Computed values

r²SCAN run on Ac5Sn4 (space group Cmce) finished: formation energy = -0.9 eV/atom
r²SCAN run on Ba2SrUO6 (space group Fm-3m) finished: formation energy = -3.3 eV/atom; vs experiment: Ba2SrUO6 (perovskite type): formation enthalpy -3257.3 kJ/mol, or -3.376 eV/atom (298.15 K, solution calorimetry)
r²SCAN run on HfNb5C5 (space group C2/m) finished: formation energy = -0.7 eV/atom
r²SCAN run on Sc3N2S (space group P-3m1) finished: formation energy = -2.1 eV/atom